InCrS3, Cl substituting for S (next to 1 Cr and 2 In) in a sheet, 1 in 12 / vdW-DF-C09 (remark: doubtful) / ionization energy: 5.20 eV
Ti5Al2C3 MAX phase, vanadium substituting for Al, 1 in 8 / DFT-r2SCAN / lattice constant a: 3.057 Å / lattice constant c: 48.68 Å / mean distance from the doped site to its 12 nearest neighbours: 2.977 Å / change in volume per atom: -0.112 %
MoAl5 [P6_322], Mn substituting for Mo, 25% Mn / DFT-PBEsol / density of states within about 0.4 eV of the Fermi level: 0.234 states/eV per atom
In3AlN3P(11-20) surface [P3m1], 8.9 Å film / DFT-PBEsol / surface energy: 0.60 J/m²
MgIr2Sn2 [Pmmn] / DFT-HSE06 / density of states within about 0.4 eV of the Fermi level: 0.326 states/eV per atom
ordered Ga0.5Al0.5Sb(100) surface [Pmn2_1], 17.3 Å film / DFT-HSE06 / surface energy: 0.51 J/m²
Zr4PtGa [I422] / DFT-r2SCAN / formation energy: -0.66 eV per atom
AlSiCN(11-20) surface [P3m1], 7.7 Å film / DFT-PBEsol / ionization energy: 5.23 eV
Ti3AgTe6(11-20) surface [R-3], 9.8 Å film / DFT-PBEsol / surface energy: 0.49 J/m²
FeCo2NiB4 [Pm] / DFT-PBEsol / density of states within about 0.4 eV of the Fermi level: 0.372 states/eV per atom
Ba2Sr2Zn [I4/mmm], (110) surface, 8.7 Å film / DFT-r2SCAN / density of states within about 0.2 eV of the Fermi level: 1.233 states/eV per atom
MoRu2Si(110) surface [P4/mmm], 4.0 Å film / r2SCAN+SOC / work function: 4.70 eV